compound & symmetry & theory & compression modulus [GPa] \\
\hline
monoclinic Ga₂PSb & C2 & GGA-PBE & 56 \\
Cd3ZnTe3Se & Amm2 & Stillinger-Weber (force field) & 47 \\